Computed values

A Zn atom (with a share of the trapped electrons; neighbours O at 1.95, 1.97 and 2.02 Å; nearest metal Ga at 2.54 Å; 1.49 Å from the defect) at an O vacancy (charge 0; the missing O was bonded to 1 In, 1 Ga and 2 Zn; nearest metals Ga at 1.5 Å, Zn at 1.5 Å, In at 2.2 Å, Zn at 2.5 Å and Zn at 3.6 Å) in InGaZnO4 (amorphous, quench rate = 3 K/ps) was studied in r²SCAN (remark: not checked against measurements; a learned potential made the glass; with the core hole its sign may differ), where its initial-state chemical shift of the Zn 1s binding energy from its mean in the defect-free film equals 0.77 eV and its ΔEB(Zn 1s, initial state) with respect to the same site in the defect-free cell equals 0.82 eV.